Simulation summary

1. tetragonal SrNi4Sn2 (space group I4/mcm), (101)-oriented surface, 8.2 Å thick film: SevenNet-l3i5 (machine-learned potential) surface energy 1.0 J/m²